Calculated properties

Calculations on a (001) slab of Co (approximately 14 Å thick) with r2SCAN yield a magnetic moment of 1.8 μ_B/atom.

With PBE, we obtain for the (100) surface of Mn2Al5 in P4/mbm (4.4 Å film) a magnetic moment of 0.8 μ_B/atom.

With PBE, we obtain for a (0 0 1)-oriented α-Fe surface (18.4 Å slab) a magnetic moment of 2.4 μ_B/atom.

With PBE, we obtain for a (11-20)-oriented CoFe surface in R-3m (7.6 Å slab) a magnetic moment of 2.2 μ_B/atom.

With PBEsol, we obtain for a (10-11)-oriented PtNi2 surface in P-3m1 (8.5 Å slab) a magnetic moment of 0.6 μ_B/atom.

Calculations on CoCu2 in I4/mmm with WC yield a magnetic moment of 0.5 μ_B/atom.

Calculations on a sheet of TiVTe4 in P2/m (2 layers) with PBE+D3(BJ) yield a magnetic moment of 0.2 μ_B/atom.

Calculations on a (1 1 0)-oriented Fe2CoPd surface in P4/mmm (3.9 Å slab) with LDA yield a magnetic moment of 2.0 μ_B/atom.

Calculations on a (1 1 0)-oriented L10 FePt surface (3.8 Å slab) with PBEsol yield a magnetic moment of 1.8 μ_B/atom.

Calculations on a (11-20)-oriented RhCo surface in P-6m2 (6.6 Å slab) with PBE yield a magnetic moment of 1.4 μ_B/atom.

Calculations on a sheet of MnPSe3 in C2/m (1 layer) with LDA yield a magnetic moment of 0.9 μ_B/atom.

Calculations on a (1 0 0)-oriented LiMnAsO4 surface in I-4 (10.0 Å slab) with PBE yield a magnetic moment of 0.7 μ_B/atom.

Calculations on a (1 1 0)-oriented MnZn surface in Pm-3m (6.2 Å slab) with LDA yield a magnetic moment of 1.7 μ_B/atom.

With HSE06, we obtain for VTaO4 in I-4m2 a magnetic moment of 0.3 μ_B/atom.

With PBE, we obtain for the (001) surface of Ni in Fm-3m (6.9 Å film) a magnetic moment of 0.7 μ_B/atom.

With HSE06, we obtain for Ti3VO8 in Cm a magnetic moment of 0.1 μ_B/atom.